First-principles data

- Rb2Al2Sb3 (space group C2/m): r²SCAN+rVV10 ⟨ωph⟩ 130 1/cm, Debye temperature from the first moment of the phonon density of states 250 K, widest gap in the phonon density of states 35 1/cm, energy of zero-point lattice vibrations 24.2 meV per atom, specific heat at constant volume at 298 K 0.283 J/g·K
- LiMnVO4 (space group Cmcm): r²SCAN+U calculated band gap Eg 2.49 eV
- CaAs2O6 (space group P63/mcm), at 300 K: r²SCAN median phonon MFP for thermal transport 54 nm, median velocity of the phonons responsible for heat conduction 4.0 km s⁻¹, median lifetime of the phonons responsible for heat conduction 14 ps
- CaBeB2O5 (space group P21/c): r²SCAN αe 3.33, polaron binding energy for electrons 249 meV, polaronic electron mass 1.9 m_e, mean energy of the longitudinal polar phonons 71 meV
- Ni: r²SCAN mean Ni on-site force constant 165 N/m
- SrInAsO (space group P63mc): HSE06 + spin-orbit coupling ni(900 K) 7.3e+14 per cm³
- TlHP2O7 (space group P21/c), free carriers (electrons): r²SCAN + spin-orbit coupling thermopower at 600 K for a doping level of 1e+18 cm⁻³ -510 μV K⁻¹, thermopower at 600 K for a doping level of 1e+19 cm⁻³ -314 μV K⁻¹, thermopower at 600 K for a doping level of 1e+20 cm⁻³ -137 μV K⁻¹
- Ba3MgUS6 (space group R-3c): r²SCAN+rVV10 root mean square atomic displacement (Ba, ∥ c, 298 K) 0.096 Å, rms vibrational amplitude of barium in a direction perpendicular to c at 298 K 0.094 Å, root mean square atomic displacement (Mg, ∥ c, 298 K) 0.085 Å, rms vibrational amplitude of magnesium in a direction perpendicular to c at 298 K 0.102 Å, root mean square atomic displacement (U, ∥ c, 298 K) 0.071 Å, rms vibrational amplitude of uranium in a direction perpendicular to c at 298 K 0.083 Å
- HgBeTe2 (space group Pmc21), at 300 K: r²SCAN+rVV10 ω at 50% κph accumulation 25 1/cm, ω at 90% κph accumulation 90 1/cm
- K2BiMoO4(PO4) (space group Ibca): r²SCAN maximum polar LO phonon wavenumber 1105 1/cm
- ScVCo2Sb2 (space group Pmn21), at 300 K: r²SCAN lattice contribution to the thermal conductivity along a within one grain of size 100 nm 6.8 W/mK, grain-interior phonon thermal conductivity parallel to b at 100 nm grain size 5.3 W/mK, lattice thermal conductivity κL of an individual 100 nm crystallite along the c axis 7.2 W/mK
- Ba3Al2F12 (space group Pnnm): r²SCAN rms vibrational amplitude of Ba in the a direction at 298 K 0.097 Å, Ba rms displacement from equilibrium along b, ⟨u_b²⟩^(1/2), at 298 K 0.091 Å, root mean square atomic displacement (Ba, ∥ c, 298 K) 0.095 Å, rms vibrational amplitude of Al in the a direction at 298 K 0.080 Å, Al rms displacement from equilibrium along b, ⟨u_b²⟩^(1/2), at 298 K 0.087 Å, root mean square atomic displacement (Al, ∥ c, 298 K) 0.074 Å
- MgC2S2O6F6 (space group R-3), hole carriers: HSE06 + spin-orbit coupling (remark: The holes are so heavy that they may hop rather than move in bands, which the calculation assumes) maximum power factor divided by relaxation time at 300 K 13 ×10¹⁰ W/(m K² s), maximum power factor divided by relaxation time at 600 K 14 ×10¹⁰ W/(m K² s), maximum power factor divided by relaxation time at 900 K 13 ×10¹⁰ W/(m K² s)
- CuGeON (space group Pmc21), hole carriers: HSE06 + spin-orbit coupling thermopower at 300 K for a doping level of 1e+18 cm⁻³ 564 μV K⁻¹, thermopower at 300 K for a doping level of 1e+19 cm⁻³ 367 μV K⁻¹, thermopower at 300 K for a doping level of 1e+20 cm⁻³ 178 μV K⁻¹, thermopower at 300 K for a doping level of 1e+21 cm⁻³ 36 μV K⁻¹
- double perovskite LiLa2TaO6, hole carriers: HSE06 + spin-orbit coupling maximum power factor divided by relaxation time at 300 K 18 ×10¹⁰ W/(m K² s), maximum power factor divided by relaxation time at 600 K 18 ×10¹⁰ W/(m K² s), maximum power factor divided by relaxation time at 900 K 17 ×10¹⁰ W/(m K² s)
- LiNbO3-type PbZnO3, hole carriers: HSE06 + spin-orbit coupling thermopower at 300 K for a doping level of 1e+18 cm⁻³ 732 μV K⁻¹, thermopower at 300 K for a doping level of 1e+19 cm⁻³ 534 μV K⁻¹, thermopower at 300 K for a doping level of 1e+20 cm⁻³ 338 μV K⁻¹, thermopower at 300 K for a doping level of 1e+21 cm⁻³ 158 μV K⁻¹
- B-Ta2O5 (space group C2/c): r²SCAN frequency of the most intense Raman mode 712 1/cm, integrated intensity of the strongest Raman line as a percentage of the total 23, absolute Raman scattering efficiency of the strongest line 690 ×10⁻⁹ per cm per sr, spectrally integrated Raman efficiency (all bands) 3000 ×10⁻⁹ per cm per sr, isotropic average of the electronic dielectric tensor 5.14; vs measured: Ta2O5 (phase not stated): electronic permittivity = 4.84 (refractive index squared)
- BaSr2Bi2 (space group P-3m1), free carriers (electrons): r²SCAN + spin-orbit coupling (remark: The undoped crystal's own electrons and holes change the coefficient by 10 μV/K or more up to 10¹⁸ per cm³ at 900 K, and the second set's often at heavier doping and lower temperature too. Those values hang on the gap, and on giving electrons and holes the same relaxation time. r2SCAN usually makes a gap too narrow. HSE06 gives these bands a gap of 1.01 eV) thermopower at 300 K for a doping level of 1e+18 cm⁻³ -537 μV K⁻¹, thermopower at 300 K for a doping level of 1e+19 cm⁻³ -340 μV K⁻¹, thermopower at 300 K for a doping level of 1e+20 cm⁻³ -160 μV K⁻¹, thermopower at 300 K for a doping level of 1e+21 cm⁻³ -56 μV K⁻¹
- AgAl5Te8 (space group P-42m): r²SCAN+rVV10 mean Ag on-site force constant 56 N/m, mean Al on-site force constant 131 N/m, mean Te on-site force constant 111 N/m
- NaY3SiS7 (space group P63): r²SCAN maximum phonon frequency 567 1/cm, zone-center wavenumber νLO of the highest longitudinal mode 567 1/cm, ⟨ωph⟩ 230 1/cm, Debye temperature from the first moment of the phonon density of states 440 K, widest gap in the phonon density of states 95 1/cm, energy of zero-point lattice vibrations 42.7 meV per atom
- HoSeF (space group Pnma), at 600 K: r²SCAN median phonon MFP for thermal transport 12 nm, median velocity of the phonons responsible for heat conduction 2.0 km s⁻¹, median lifetime of the phonons responsible for heat conduction 5.7 ps
- EuIBr (space group Pnma), at 300 K: r²SCAN+rVV10 phonon frequency at 50% of cumulative κ_lat (grain size 100 nm) 40 1/cm, phonon frequency at 90% of cumulative κ_lat (grain size 100 nm) 77 1/cm
- BiMg2GaO6 (space group R3), free carriers (electrons): HSE06 + spin-orbit coupling thermopower at 300 K for a doping level of 1e+18 cm⁻³ -367 μV K⁻¹, thermopower at 300 K for a doping level of 1e+19 cm⁻³ -180 μV K⁻¹, thermopower at 300 K for a doping level of 1e+20 cm⁻³ -54 μV K⁻¹
- Al4SbAs3 (space group P-43m): r²SCAN and r²SCAN+rVV10 (remark: signs depend on the cell's orientation) ionic contribution to the electro-optic coefficient r41 -0.71 pm/V